DFT results

sinoite (Si₂N₂O), Co at the Si position (Co_Si), charge -1, spin 2, about C1 symmetry, nucleus: Co with 1 O at 1.79 Å and 3 N at 1.88 Å, part of the defect and with the most spin | HSE06 (remark: not checked against measurements) | quadrupole coupling eQVzz/h of ⁵⁹Co: 178 MHz | field-gradient asymmetry η: 0.79
capacitor at V = 0 (film: wurtzite Zn₀.₆₇Mg₀.₃₃O (0001), both electrodes: TiC (111) with C termination), 8 cation planes thick, ordered alloy with zigzag chains of the rarer cation, rock-salt TiC strained to fit the film, single domain, at the interface that the polarization points away from | r2SCAN+rVV10 (remark: not checked against measurements; the electrode is strained by up to 6.1%; an electrode reconstructed; an interface reacted; the film reconstructed here) | distance from the film's outermost cations to the electrode's first plane: 2.29 Å | buckling of the electrode's first plane: 0.37 Å | Bader charge of the nearer half of the electrode: 2.81 e/nm² | mean Bader charge of the film's outermost O: -1.28 e | greatest height of the film's O beyond its outermost cations: 2.85 Å
SiH3SiHSiH3 adsorbed on Si-terminated TiSi(210) (axes b < c < a) | r2SCAN+rVV10//rev-vdW-DF2 (remark: the same calculation in rev-vdW-DF2 missed its lab check; an adsorbate has partly split) | formation energy (against SiH4(g) and H2(g)): -2.46 eV
adsorbed AlCl₃ on RhAl(110) (mixed Al/Rh termination, CH₂CHCH₂ precoverage 3.0 nm⁻²), surface cell area 1.01 nm² | RPBE//rev-vdW-DF2 (remark: the same calculation in rev-vdW-DF2 missed its lab check on clean surfaces) | adsorption energy (negative if bound): -0.82 eV
m-ZrO₂, H–Ca complex (Hᵢ–Ca_Zr), charge 0, spin 1/2, about C1 symmetry, nucleus: Zr with 7 O at 2.05 to 2.32 Å, 2.14 Å from the atom with the most spin | HSE06 (remark: this charge is never the stable one; the isotropic part lacks core polarization) | axial ⁹¹Zr hyperfine coupling b (A∥ = a + 2b): 0.47 MHz
added hydrogen atom in amorphous Ta₅₀C₂₅N₂₅, in one cell, at the highest saddle of the easiest endless path, with nearby atoms Ta 1.74, Ta 1.75, N 1.89, Ta 2.06 Å away | r2SCAN (remark: a learned potential made the glass) | imaginary vibrational frequency of H in the fixed host (lowest of three modes): 775 cm⁻¹ | vibrational frequency of H in the fixed host (middle of three modes): 1558 cm⁻¹ | vibrational frequency of H in the fixed host (highest of three modes): 2293 cm⁻¹
Sn-decorated (213̄1) twin boundary of hcp-Ru, replacing Ru, 1.07 solute atoms per nm² | r2SCAN + Landauer transport (remark: this method missed its lab check on pure metals' clean boundaries; may not be converged) | specific resistance added to the clean boundary's: 0.029 fΩ m² | specific resistance: 0.797 fΩ m² | mean electron reflection probability: 54.7 % | Landauer conductance per area: 0.6868 ×10¹⁵ S/m²
near-interface V_Ga at Al₂SiO₅/GaN(0001), d = 6.1 Å from interface 1 into GaN, (0001) Ga-face of GaN abutting Al₂SiO₅, NN: 4 N | r2SCAN (remark: one site in one model; one charge is only metastable; the defect moves or rebonds away from this site; not converged with the cell's size; the same calculation in HSE06 missed its lab check) | transition level above valence band of GaN (+4/+3): -0.41 eV
TaN (space group P6̄2m, No. 189), one extra Ag atom, in a N site, the original N pushed off it | r2SCAN | Bader charge of Ag: -0.75 e | magnetic moment of Ag: 0 μB | relaxation volume: 21.2 Å³ | shortest Ag-N distance: 2.14 Å | shortest Ag-Ta distance: 2.35 Å
single B atom on free-standing monolayer 1H-MoS₂ with two S vacancies, one per face, as close together as possible | transition-state theory on r2SCAN+rVV10 (remark: not checked against measurements; bonds of the sheet break open; only between two bound sites, not for getting free; leaving the opening costs more; rough, by a factor of ten or more; no tunnelling) | log10 of the rate of crossing the barrier through the sheet in s⁻¹ (from where it lands, 25 °C): 1.9 | log10 of the prefactor for crossing the barrier through the sheet in s⁻¹ (from where it lands, 25 °C): 12.8 | log10 of the rate of crossing the barrier through the sheet in s⁻¹ (from where it lands, 400 °C): 8.0 | log10 of the prefactor for crossing the barrier through the sheet in s⁻¹ (from where it lands, 400 °C): 12.9
MgO (space group Fm-3m), Zn on Mg's site, charge +1, spin 1/2, about D2h symmetry, nucleus: Mg with 6 O at 2.07 to 2.13 Å, 2.13 Å from the atom with the most spin, mean of 4 alike | HSE06 (remark: the sign means little, as η is near 1) | quadrupole coupling eQVzz/h of ²⁵Mg: 1.09 MHz | field-gradient asymmetry η: 0.92
otherwise H-terminated 4H-SiC(112̄0), reaction CH3* + H* → CH2* + H2(g) (elimination from an adsorbed fragment; the group's H leaves with the other site's H) at two bonded surface atoms (Si-CH3 and C-H), 1.07 nm² supercell | r2SCAN+rVV10 | zero-point correction to the activation barrier: -0.32 eV